Relaxed structures from a DFT study of interstitial H near the interface of SiO2 on relaxed Si0.5Ge0.5(001)

They can include metastable forms and reference structures, such as a clean host or a free molecule. Learned potentials proposed many of the starting structures, and made any amorphous part.

A periodic cell (Ge47H5O72Si89, charge -1), relaxed in HSE06:
213
Lattice="11.1006 0 0 0 11.1006 0 0.0499 0.6202 30.3851" pbc="T T T"
O 10.423 5.566 0.137
O 10.949 0.346 0.337
O 5.386 9.179 0.402
O 3.552 10.952 0.441
Ge 6.655 1.151 0.512
Ge 1.693 7.316 0.491
Si 4.713 4.79 0.714
Si 0.967 1.458 0.764
Si 6.63 6.303 0.754
Si 9.938 10.256 0.828
Si 9.525 4.456 0.909
Si 5.863 8.306 1.711
Si 2.72 0.327 1.806
Ge 5.645 2.926 1.909
Si 2.869 5.742 1.887
Ge 0.125 8.56 1.943
Si 8.241 0.158 2.047
Ge 11.001 3.039 2.081
Si 8.206 5.648 2.333
Ge 4.248 7.193 3.229
Ge 4.135 1.592 3.281
Si 1.473 4.38 3.303
Si 6.99 9.741 3.3
Si 1.553 9.906 3.297
Ge 9.616 1.578 3.443
Ge 9.744 7.176 3.359
Si 6.947 4.162 3.547
Ge 5.545 11.184 4.637
Ge 0.055 0.132 4.687
Si 2.803 2.996 4.703
Ge 0.051 5.715 4.718
Ge 5.527 5.682 4.728
Si 2.877 8.544 4.697
Si 8.384 8.53 4.766
Si 8.346 2.922 4.918
Ge 6.949 1.461 6.148
Ge 1.45 1.568 6.089
Si 4.13 4.34 6.132
Ge 1.481 7.132 6.089
Ge 7.01 7.079 6.102
Si 4.178 9.888 6.117
Si 9.746 9.892 6.125
Si 9.752 4.35 6.154
Ge 0.06 2.975 7.512
Ge 5.565 2.961 7.499
Si 2.788 5.699 7.507
Si 8.366 5.692 7.514
Ge 0.059 8.532 7.507
Ge 5.603 8.527 7.484
Si 2.81 11.249 7.489
Si 8.37 11.213 7.52
Ge 9.732 1.55 8.886
Ge 4.152 1.559 8.903
Si 1.454 4.337 8.903
Si 7.008 4.318 8.887
Ge 4.173 7.112 8.869
Ge 9.719 7.112 8.896
Si 1.468 9.895 8.902
Si 7.008 9.872 8.895
Si 2.811 2.988 10.288
Si 8.384 2.966 10.266
Ge 0.024 5.675 10.278
Ge 5.581 5.692 10.26
Si 2.827 8.518 10.275
Si 8.345 8.523 10.276
Ge 0.058 11.256 10.299
Ge 5.606 11.253 10.275
Si 4.195 9.886 11.647
Si 9.708 9.881 11.637
Ge 1.469 1.595 11.711
Ge 7.028 1.583 11.674
Si 4.17 4.349 11.663
Si 9.729 4.308 11.674
Ge 1.459 7.078 11.654
Ge 6.982 7.112 11.67
Ge 5.619 3.039 13.04
Si 8.344 5.668 13.01
Ge 11.096 8.485 12.984
Si 2.883 11.265 13.031
Si 8.393 11.252 13.047
Ge 0.062 3.023 13.13
Si 2.788 5.654 13.076
Ge 5.56 8.525 13.079
Si 1.421 9.883 14.266
Ge 4.252 1.616 14.429
Ge 9.728 7.007 14.4
Si 7.059 9.862 14.413
Ge 9.718 1.584 14.475
Si 6.961 4.448 14.473
Ge 4.088 7.109 14.456
Si 1.526 4.303 14.587
Si 2.638 8.533 15.749
Ge 0.131 11.241 15.749
Si 8.317 3.04 15.804
Si 8.427 8.482 15.762
Ge 5.727 11.271 15.787
Ge 0.084 5.741 15.935
Ge 5.536 5.834 15.903
Si 2.982 2.984 15.966
Ge 3.746 10.317 16.841
Si 2.054 0.965 16.898
Si 10.229 9.441 16.937
Si 0.839 7.736 17.104
Si 7.068 1.619 17.172
Si 6.952 7.329 17.209
Ge 9.824 4.186 17.308
Si 4.314 4.638 17.61
H 10.801 3.11 17.808
O 8.268 0.973 18.133
O 2.734 4.73 18.243
O 7.617 6.194 18.164
O 6.391 8.464 18.282
H 3.945 9.973 18.315
Si 5.456 2.77 18.445
H 4.788 5.737 18.547
O 9.792 9.918 18.458
O 1.794 0.834 18.551
O 1.046 7.537 18.749
O 4.194 1.79 18.824
Si 8.775 5.491 19.03
Si 8.877 11.024 19.195
Si 2.791 1.577 19.582
O 9.749 6.685 19.58
Si 2.103 4.456 19.691
O 0.642 5.122 19.764
Si 6.549 9.064 19.772
O 6.252 2.991 19.86
Si 0.239 6.684 19.861
O 7.601 10.28 19.864
O 1.975 2.895 20.002
O 9.819 0.663 20.314
O 8.099 4.785 20.333
O 5.106 9.59 20.323
O 7.04 7.925 20.84
Si 6.715 4.142 20.87
O 2.937 5.027 20.942
O 3.187 0.848 20.958
O 5.546 5.245 20.985
O 3.944 7.379 21.083
O 0.577 7.227 21.347
Si 4.166 5.845 21.527
Si 4.329 8.87 21.554
Si 10.416 11.397 21.777
O 9.916 9.89 22.038
O 0.921 11.378 22.019
O 3.018 9.651 22.062
Si 2.518 11.192 22.196
O 6.958 3.434 22.297
Si 6.824 7.923 22.444
O 5.431 8.708 22.755
O 9.783 1.276 22.886
Si 0.497 6.937 22.927
O 6.798 6.425 23.029
O 4.12 5.736 23.145
O 8.01 8.628 23.23
O 10.962 5.492 23.261
Si 9.515 9.108 23.373
O 3.071 0.635 23.623
O 1.93 7.056 23.641
O 10.613 7.983 23.643
Si 6.554 3.018 23.794
O 5.172 2.199 23.874
Si 9.28 1.967 24.246
O 9.809 3.463 24.226
O 7.673 1.994 24.342
Si 3.176 6.307 24.322
Si 10.075 5 24.514
Si 7.108 5.888 24.522
Si 4.032 1.394 24.682
O 6.498 4.391 24.673
O 8.705 5.826 24.684
O 9.473 10.032 24.665
O 2.732 5.064 25.238
O 3.941 7.377 25.256
O 3.14 2.487 25.456
O 9.831 1.259 25.595
O 6.502 6.943 25.599
O 4.672 11.51 25.816
O 10.873 5.154 25.903
Si 10.114 10.802 25.885
O 0.613 10.552 26.001
Si 3.159 3.886 26.238
Si 5.163 7.556 26.296
O 5.232 9.114 26.736
O 4.581 4.167 26.948
Si 4.482 10.512 27.089
O 9.445 10.244 27.25
O 2.89 10.278 27.279
O 2.127 3.818 27.449
Si 1.411 10.873 27.376
Si 10.603 5.037 27.48
O 1.319 1.356 27.607
O 4.929 6.683 27.639
O 9.103 5.546 27.83
O 10.784 3.502 28.008
Si 5.139 5.143 28.101
Si 1.146 2.825 28.225
O 0.575 6.011 28.215
O 6.69 4.718 28.259
O 5 11.115 28.521
Si 10.154 9.682 28.588
O 0.613 10.157 28.587
O 10.222 8.085 28.721
Si 7.967 5.395 28.965
Si 0.167 7.034 29.403
O 4.406 4.988 29.535
O 7.443 6.79 29.646
H 7.431 2.287 29.66
O 1.555 2.78 29.778
O 9.334 10.281 29.835
O 8.578 4.44 30.141
Si 5.058 11.247 30.162
H 2.772 8.93 30.34

A periodic cell (Ge47H5O72Si89, charge -1), relaxed in HSE06:
213
Lattice="11.1006 0 0 0 11.1006 0 0.0499 0.6202 30.3851" pbc="T T T"
O 10.435 5.538 0.146
O 10.95 0.37 0.34
O 5.367 9.188 0.415
Ge 6.638 1.163 0.532
Ge 1.682 7.322 0.507
O 3.534 10.961 0.459
Si 4.697 4.799 0.729
Si 0.959 1.479 0.804
Si 6.615 6.31 0.767
Si 9.928 10.282 0.817
Si 9.512 4.453 0.926
Si 5.845 8.313 1.722
Si 2.706 0.331 1.829
Ge 5.625 2.936 1.927
Si 2.851 5.746 1.903
Ge 0.102 8.574 1.94
Si 8.229 0.165 2.054
Ge 10.973 3.041 2.119
Si 8.192 5.655 2.343
Ge 4.23 7.196 3.242
Ge 4.119 1.6 3.299
Si 1.454 4.387 3.321
Si 6.975 9.747 3.307
Si 1.529 9.909 3.308
Ge 9.727 7.187 3.365
Ge 9.591 1.575 3.468
Si 6.93 4.17 3.56
Ge 5.527 11.187 4.645
Ge 0.032 0.13 4.705
Si 2.78 3 4.719
Ge 0.03 5.724 4.727
Ge 5.506 5.685 4.744
Si 2.853 8.545 4.706
Si 8.363 8.533 4.776
Si 8.319 2.924 4.934
Ge 1.426 1.571 6.103
Si 4.106 4.343 6.148
Ge 1.458 7.136 6.1
Ge 6.988 7.085 6.114
Si 4.155 9.891 6.121
Si 9.72 9.892 6.14
Ge 6.922 1.463 6.162
Si 9.728 4.356 6.16
Ge 0.031 2.978 7.52
Ge 5.537 2.958 7.513
Si 2.761 5.702 7.519
Si 8.342 5.692 7.522
Ge 0.032 8.529 7.52
Ge 5.576 8.531 7.494
Si 2.785 11.247 7.497
Si 8.338 11.213 7.531
Ge 4.126 1.551 8.915
Ge 9.698 1.552 8.891
Si 1.422 4.338 8.912
Si 6.982 4.319 8.893
Ge 4.146 7.114 8.879
Ge 9.693 7.109 8.908
Si 1.44 9.895 8.909
Si 6.976 9.874 8.911
Si 2.78 2.983 10.288
Si 8.345 2.961 10.273
Ge 5.56 5.696 10.264
Ge 11.093 5.67 10.295
Si 2.799 8.519 10.283
Si 8.314 8.518 10.284
Ge 0.02 11.253 10.297
Ge 5.575 11.25 10.301
Si 9.668 9.884 11.64
Ge 1.434 1.589 11.701
Ge 6.998 1.586 11.7
Si 4.15 4.34 11.651
Si 9.683 4.3 11.684
Ge 1.43 7.08 11.661
Ge 6.951 7.116 11.685
Si 4.161 9.875 11.67
Si 8.305 5.665 13.026
Ge 11.059 8.49 12.98
Si 2.835 11.266 13.031
Ge 5.569 3.036 13.059
Ge 11.106 2.99 13.118
Si 2.779 5.645 13.058
Ge 5.546 8.533 13.108
Si 8.344 11.229 13.065
Si 1.382 9.88 14.268
Ge 4.272 1.53 14.434
Ge 9.691 7.02 14.398
Ge 9.681 1.552 14.488
Si 1.457 4.319 14.527
Si 6.928 4.434 14.498
Ge 4.067 7.091 14.457
Si 6.969 9.921 14.471
Si 2.641 8.543 15.718
Si 8.369 8.496 15.747
Si 2.806 2.845 15.839
Si 8.345 3.065 15.793
Ge 0.066 11.194 15.785
Ge 0.094 5.781 15.902
Ge 5.514 5.827 15.939
Ge 5.832 0.338 15.953
Ge 3.819 10.283 16.785
Si 2.023 0.819 16.938
Si 10.209 9.352 16.954
Si 0.87 7.746 17.067
Si 4.218 4.212 17.176
Ge 9.881 4.22 17.244
Si 6.956 7.325 17.236
Si 7.538 1.948 17.648
H 10.852 3.131 17.731
O 8.434 0.573 17.902
O 7.686 6.228 18.174
O 3.304 5.049 18.311
O 6.363 8.437 18.306
H 3.898 9.861 18.255
Si 5.469 2.619 18.419
O 1.831 0.73 18.604
O 9.873 9.663 18.551
O 4.34 1.471 18.749
H 8.258 2.742 18.724
O 1.041 7.596 18.723
Si 8.8 5.425 19.015
Si 8.967 10.846 19.174
Si 2.917 1.515 19.509
O 0.906 5.135 19.491
O 2.29 2.981 19.587
Si 2.402 4.558 19.561
O 9.836 6.514 19.655
Si 0.339 6.617 19.8
Si 6.539 9.071 19.781
O 5.79 3.243 19.898
O 7.63 10.253 19.877
O 9.859 0.594 20.258
O 8.01 4.728 20.263
O 5.103 9.626 20.324
Si 6.573 4.265 20.84
O 7.021 7.947 20.861
O 3.179 1.021 21.014
O 3.005 4.997 20.986
O 5.575 5.527 20.999
O 3.801 7.463 21.076
O 0.705 7.036 21.32
Si 4.283 8.93 21.54
Si 4.139 5.96 21.557
Si 10.419 11.385 21.748
O 2.999 9.763 22.029
O 10.018 9.849 22.003
O 0.911 11.486 22.024
Si 2.505 11.297 22.208
O 6.8 3.517 22.252
Si 6.802 7.992 22.462
O 5.365 8.707 22.748
O 9.684 1.222 22.834
Si 0.482 6.816 22.894
O 6.873 6.513 23.08
O 4.098 5.856 23.171
O 7.941 8.834 23.194
O 11.017 5.356 23.288
Si 9.515 9.066 23.302
O 10.428 7.775 23.447
O 3.032 0.681 23.661
O 1.849 7.08 23.715
Si 6.476 3.08 23.761
O 5.093 2.274 23.902
Si 9.195 1.923 24.197
O 7.593 2.025 24.245
O 9.79 3.393 24.242
Si 3.139 6.364 24.366
Si 10.082 4.925 24.533
Si 7.128 5.916 24.555
O 9.672 9.88 24.649
Si 3.99 1.436 24.723
O 6.469 4.437 24.663
O 8.722 5.773 24.719
O 2.731 5.089 25.255
O 3.916 7.42 25.305
O 9.68 1.168 25.541
O 3.089 2.506 25.519
O 6.504 6.967 25.63
O 4.654 11.543 25.836
O 10.872 5.083 25.926
Si 10.128 10.762 25.869
O 0.636 10.667 26.029
Si 3.139 3.919 26.274
Si 5.161 7.584 26.324
O 5.235 9.146 26.757
O 4.572 4.194 26.961
Si 4.477 10.541 27.111
O 9.453 10.187 27.223
O 2.888 10.3 27.313
Si 1.418 10.918 27.423
O 2.121 3.869 27.5
Si 10.596 5.033 27.505
O 1.358 1.391 27.712
O 4.93 6.708 27.666
O 9.095 5.547 27.846
O 10.787 3.515 28.077
Si 5.133 5.163 28.119
O 0.558 6.042 28.206
Si 1.163 2.868 28.296
O 6.681 4.729 28.271
O 4.998 11.144 28.541
Si 10.143 9.683 28.592
O 0.601 10.158 28.593
O 10.197 8.092 28.777
Si 7.958 5.401 28.981
Si 0.158 7.035 29.422
O 4.395 5.001 29.548
H 7.406 2.298 29.675
O 7.434 6.796 29.661
O 1.569 2.846 29.849
O 9.322 10.329 29.815
O 8.561 4.443 30.158
Si 5.043 11.261 30.183
H 2.761 8.934 30.354

A periodic cell (Ge94H9O144Si178, charge +1), relaxed in HSE06:
425
Lattice="11.1006 11.1006 0 -11.1006 11.1006 0 0.0499 0.6202 30.3851" pbc="T T T"
O -0.677 5.567 0.145
O -0.679 16.667 0.145
O -0.153 0.352 0.35
O -0.148 11.457 0.348
O -5.727 9.18 0.421
O 5.379 9.18 0.428
Ge 1.683 7.321 0.502
O -7.557 10.955 0.468
O 3.549 10.954 0.472
Ge -4.455 12.257 0.529
Ge 6.65 12.259 0.536
Ge 1.682 18.421 0.501
Si 4.698 4.792 0.727
Si 4.697 15.891 0.723
Si 0.959 1.464 0.792
Si -4.481 6.301 0.763
Si -1.172 10.272 0.824
Si 9.925 10.267 0.827
Si 0.966 12.567 0.791
Si -4.478 17.4 0.766
Si -1.579 4.461 0.918
Si -1.577 15.561 0.919
Si -5.248 8.303 1.723
Si 5.855 8.301 1.729
Si -8.392 11.428 1.828
Si 2.712 11.427 1.83
Si 2.852 5.742 1.897
Ge 0.102 8.562 1.942
Ge -5.474 14.028 1.923
Ge 5.627 14.03 1.924
Si 2.852 16.842 1.895
Ge 0.101 19.661 1.944
Ge -0.119 3.04 2.101
Si -2.867 11.267 2.058
Si 8.235 11.266 2.063
Ge -0.115 14.141 2.099
Si -2.901 5.653 2.341
Si -2.899 16.752 2.343
Ge -6.874 7.196 3.235
Ge 4.227 7.194 3.239
Si 1.456 4.377 3.312
Si -4.114 9.739 3.303
Si 6.988 9.739 3.308
Si -9.567 9.898 3.302
Si 1.534 9.899 3.302
Ge -6.983 12.7 3.298
Ge 4.12 12.701 3.3
Si 1.458 15.479 3.312
Ge -1.373 7.184 3.369
Ge -1.373 18.283 3.371
Ge -1.502 1.585 3.461
Ge -1.502 12.686 3.457
Si -4.165 15.264 3.55
Si 6.936 15.267 3.55
Ge -5.566 11.182 4.639
Ge 5.535 11.184 4.642
Ge 0.041 0.131 4.693
Si 2.782 2.998 4.721
Ge 0.034 5.715 4.721
Ge 5.513 5.685 4.732
Si -8.247 8.54 4.707
Si 2.853 8.54 4.709
Ge 0.04 11.233 4.691
Si 2.782 14.1 4.721
Ge 0.036 16.815 4.723
Ge 5.511 16.789 4.731
Si -2.736 8.53 4.781
Si 8.367 8.529 4.784
Si -2.778 2.924 4.931
Si -2.775 14.024 4.929
Ge 1.432 1.563 6.1
Si 4.112 4.348 6.138
Ge -4.11 7.076 6.112
Ge 1.462 7.127 6.097
Si -6.941 9.89 6.115
Si -1.372 9.898 6.128
Si 4.159 9.891 6.116
Si 9.73 9.897 6.131
Ge 1.431 12.665 6.099
Si 4.111 15.451 6.137
Ge -4.109 18.175 6.114
Ge 1.464 18.227 6.097
Si -1.37 4.354 6.157
Ge -4.168 12.555 6.154
Ge 6.932 12.557 6.157
Si -1.369 15.453 6.157
Ge 0.035 2.972 7.514
Si -2.755 5.689 7.526
Si 2.769 5.7 7.52
Ge -5.523 8.526 7.488
Ge 0.033 8.529 7.508
Ge 5.579 8.527 7.487
Si -8.307 11.243 7.498
Si -2.748 11.211 7.531
Si 2.792 11.247 7.498
Si 8.354 11.211 7.532
Ge -5.557 14.057 7.497
Ge 0.036 14.073 7.516
Ge 5.542 14.061 7.497
Si -2.752 16.788 7.527
Si 2.769 16.801 7.523
Ge 0.036 19.627 7.51
Si 1.428 4.333 8.904
Ge -1.405 7.115 8.901
Ge 4.151 7.117 8.876
Si -9.653 9.884 8.902
Si -4.114 9.865 8.898
Si 1.443 9.888 8.9
Si 6.986 9.866 8.898
Ge -6.966 12.658 8.905
Ge -1.392 12.653 8.893
Ge 4.13 12.666 8.905
Ge 9.709 12.654 8.895
Si -4.115 15.407 8.886
Si 1.427 15.433 8.908
Si 6.985 15.409 8.888
Ge -1.4 18.213 8.903
Ge 4.154 18.214 8.88
Si 2.787 2.981 10.286
Ge -0.002 5.672 10.281
Si -2.784 8.517 10.286
Si 2.798 8.517 10.281
Si 8.321 8.517 10.283
Ge -5.515 11.247 10.281
Ge 0.034 11.249 10.298
Ge 5.587 11.26 10.274
Si -2.747 14.059 10.278
Si 2.785 14.086 10.293
Si 8.353 14.059 10.278
Ge -5.538 16.788 10.255
Ge -0.001 16.77 10.289
Ge 5.561 16.785 10.261
Si 2.799 19.61 10.287
Ge 0.035 22.345 10.296
Si -1.418 9.878 11.637
Si 4.165 9.899 11.636
Si -1.417 20.978 11.638
Si -1.409 4.311 11.677
Ge -4.138 7.094 11.674
Ge 1.43 7.075 11.655
Si -6.926 9.875 11.65
Ge -9.652 12.685 11.698
Ge -4.092 12.668 11.689
Ge 1.44 12.691 11.704
Ge 7.005 12.675 11.693
Si -6.956 15.446 11.651
Si -1.412 15.407 11.684
Si 4.149 15.443 11.663
Ge -4.14 18.198 11.668
Ge 1.439 18.164 11.664
Si -2.785 5.663 13.039
Ge -0.033 8.484 12.988
Ge 5.54 8.535 13.047
Si -8.253 11.248 13.027
Si 2.848 11.267 13.03
Ge -5.506 14.148 13.041
Si -2.79 16.767 13.039
Ge -0.033 19.575 12.982
Ge 0.018 2.994 13.104
Si 2.772 5.648 13.067
Ge -5.572 8.497 13.079
Si -2.729 11.236 13.063
Si 8.372 11.237 13.058
Ge 0.017 14.103 13.122
Ge 5.598 14.148 13.058
Si 2.776 16.74 13.085
Si 1.385 9.895 14.26
Si 1.395 20.971 14.262
Ge -1.39 7.004 14.409
Ge 4.041 7.152 14.412
Si -4.063 9.82 14.402
Si 7.024 9.844 14.408
Ge -6.83 12.672 14.411
Ge 4.257 12.681 14.426
Ge -1.392 18.102 14.41
Si 1.438 4.328 14.541
Ge -1.405 12.669 14.49
Ge 9.695 12.678 14.478
Si -4.182 15.538 14.508
Si 6.938 15.54 14.514
Ge 4.067 18.19 14.474
Si 1.455 15.412 14.562
Si 2.608 8.547 15.725
Si 2.603 19.611 15.735
Ge 0.074 22.297 15.75
Si -2.717 8.45 15.779
Ge -5.394 11.206 15.799
Ge 0.088 11.21 15.781
Ge 5.713 11.239 15.81
Si -2.793 14.144 15.828
Si 8.313 14.13 15.819
Si -2.72 19.56 15.762
Ge 5.511 5.933 15.895
Si -8.32 13.918 15.854
Si 2.83 13.967 15.894
Ge 0.04 5.73 15.964
Ge 0.048 16.833 15.956
Ge 5.51 16.935 15.966
Ge -7.36 10.239 16.867
Ge 3.747 10.266 16.871
Si 4.033 4.43 17.046
Si -0.899 9.386 16.95
Si -9.107 11.914 16.964
Si 2.015 11.959 16.976
Si -0.92 20.503 16.951
Si 0.831 7.743 17.082
Si -3.88 12.55 17.134
Si 0.807 18.845 17.098
Si 7.121 12.658 17.166
Si 4.211 15.36 17.25
Ge -1.28 4.147 17.336
Si -4.149 7.305 17.27
Si 6.962 7.328 17.274
Ge -1.271 15.255 17.329
H -5.79 14.756 17.704
H -0.286 3.077 17.809
H -0.3 14.171 17.813
O -2.629 11.951 18.022
O 8.336 12.028 18.104
O -3.452 6.188 18.213
O -3.48 17.274 18.203
O -4.715 8.446 18.32
O 6.39 8.456 18.322
H -7.159 9.895 18.338
H 3.932 9.868 18.329
O 3.285 5.002 18.379
Si 5.479 13.735 18.412
O 3.25 16.162 18.357
O -1.262 9.777 18.518
O -1.314 20.956 18.487
O -9.293 11.844 18.624
O 1.815 11.868 18.633
Si -5.426 13.461 18.59
O 1.052 7.659 18.733
O -6.856 12.761 18.749
O 1.018 18.747 18.745
O 4.309 12.661 18.822
Si -2.312 16.545 19.048
Si -2.298 5.456 19.067
Si -2.133 10.948 19.2
Si 8.903 10.998 19.211
O 0.874 5.212 19.512
O 0.855 16.284 19.526
Si 2.329 4.569 19.633
O -1.271 6.603 19.599
Si -8.27 12.666 19.559
Si 2.877 12.654 19.571
Si 2.345 15.69 19.617
O -1.295 17.684 19.608
O 2.14 2.997 19.662
O 2.226 14.11 19.665
Si 0.324 6.705 19.819
Si -4.533 9.089 19.795
Si 6.553 9.079 19.81
O -3.502 10.331 19.814
O 6.168 14.211 19.798
Si 0.305 17.776 19.828
O 7.599 10.3 19.873
O -4.934 14.075 19.965
O -5.973 9.633 20.331
O 5.105 9.601 20.336
O -1.23 11.741 20.298
O 9.845 11.761 20.304
O -3.018 15.816 20.321
O -3 4.769 20.36
O 7.047 7.937 20.863
O -4.016 7.984 20.872
Si -4.407 15.271 20.93
Si 6.665 15.304 20.858
O -5.558 16.395 20.934
O 5.542 16.464 20.912
O 2.971 4.998 21.03
O -7.904 12.123 21.013
O 3.145 12.102 21.047
O 2.953 16.148 21.027
O 3.929 7.394 21.113
O 3.922 18.536 21.101
O 0.666 7.139 21.329
O 0.64 18.234 21.331
Si 4.189 5.875 21.59
Si -6.762 8.921 21.567
Si 4.327 8.893 21.577
Si 4.183 17.012 21.571
Si -0.684 11.391 21.795
Si 10.432 11.409 21.781
O -8.06 9.749 22.021
O 3.026 9.711 22.036
O -1.196 9.883 22.016
O -10.16 11.444 21.996
O -1.136 20.992 22.026
O 0.912 11.387 22.064
Si 2.512 11.24 22.244
Si -8.57 11.275 22.218
O 6.823 14.56 22.266
O -4.191 14.581 22.35
Si 6.837 7.945 22.473
Si -4.259 7.961 22.478
O -5.662 8.743 22.761
O 5.433 8.719 22.768
Si 0.533 6.898 22.92
O -1.362 12.379 22.865
O 9.778 12.383 22.874
Si 0.527 17.996 22.923
O -4.285 6.451 23.027
O -4.282 17.541 23.045
O 4.173 5.754 23.195
O 8.026 8.671 23.226
O 4.176 16.889 23.179
O -0.105 5.463 23.275
O -3.085 8.666 23.279
O -0.099 16.556 23.281
Si -1.559 9.102 23.37
Si -1.55 20.206 23.361
O 1.963 7.049 23.638
O -0.474 7.956 23.573
O 1.956 18.157 23.637
O -0.482 19.048 23.584
O 3.063 11.733 23.679
O -8.028 11.778 23.65
Si 6.514 14.141 23.79
O 5.129 13.336 23.915
O -5.954 13.359 23.934
Si -4.558 14.148 23.862
O -1.334 3.472 24.212
Si -1.841 13.067 24.243
Si 9.249 13.073 24.231
O -1.342 14.572 24.2
O -3.45 13.088 24.349
O 7.641 13.097 24.27
Si 3.197 6.318 24.365
Si 3.194 17.423 24.354
Si -1.024 4.996 24.522
Si -3.977 5.911 24.528
Si -1.016 16.091 24.527
Si -3.961 17.021 24.553
O -2.377 5.857 24.674
O -1.524 10.027 24.652
O 9.548 10.017 24.654
Si -7.081 12.525 24.737
Si 4.016 12.509 24.738
O -4.565 15.524 24.727
O 6.521 15.512 24.668
O -2.362 16.964 24.684
O 2.741 16.163 25.236
O 2.736 5.072 25.258
O 3.956 7.395 25.287
O 3.938 18.497 25.292
O -7.996 13.596 25.507
O 3.105 13.588 25.505
O -4.596 6.965 25.595
O -1.267 12.365 25.579
O 9.777 12.362 25.582
O -4.576 18.087 25.608
O -6.43 11.526 25.843
O -0.234 5.129 25.914
Si -0.945 10.817 25.891
Si 10.123 10.818 25.89
O 4.678 11.527 25.855
O -0.228 16.207 25.92
O 0.654 10.603 26.026
O 0.625 21.722 26.016
Si 3.147 3.901 26.279
Si -5.927 7.572 26.32
Si 5.184 7.577 26.326
Si 3.149 14.999 26.266
O -5.861 9.131 26.756
O 5.248 9.133 26.766
O -6.52 15.276 26.962
O 4.58 15.282 26.953
Si -6.62 10.523 27.116
Si 4.494 10.527 27.128
O -1.635 10.249 27.239
O 9.446 10.243 27.241
O -8.211 10.289 27.298
O 2.906 10.285 27.324
Si -9.684 10.899 27.405
Si 1.433 10.894 27.42
O 2.123 3.853 27.495
Si -0.506 5.038 27.495
O 2.123 14.952 27.484
Si -0.502 16.129 27.501
O 4.955 6.688 27.655
O -9.758 12.479 27.666
O 1.352 12.475 27.671
O 4.953 17.791 27.657
O -2.007 5.548 27.837
O -2.004 16.639 27.84
O -0.319 3.51 28.039
O -0.312 14.604 28.053
Si -5.956 16.246 28.119
Si 5.142 16.247 28.115
O 0.561 6.029 28.213
O 0.562 17.127 28.214
Si 1.15 2.849 28.27
Si 1.161 13.947 28.271
O -4.411 15.807 28.278
O 6.688 15.809 28.274
O -6.105 11.127 28.546
Si -0.948 9.694 28.592
O 0.614 10.161 28.606
O 5.015 11.132 28.554
Si -0.956 20.791 28.59
O 0.604 21.263 28.593
O -0.893 8.098 28.739
O -0.895 19.195 28.737
Si -3.139 5.394 28.977
Si -3.136 16.491 28.98
Si 0.157 7.043 29.408
Si 0.156 18.143 29.407
O 4.399 4.995 29.546
O 4.398 16.093 29.543
O -3.667 6.788 29.657
H -3.684 13.401 29.679
H 7.421 13.4 29.685
O -3.665 17.886 29.659
O 1.552 2.815 29.825
O -1.774 10.308 29.828
O 9.324 10.302 29.831
O 1.568 13.915 29.825
O -2.525 4.442 30.154
Si -6.051 11.251 30.186
Si 5.057 11.253 30.194
O -2.525 15.539 30.158
H 2.766 8.938 30.366
H 2.763 20.04 30.364
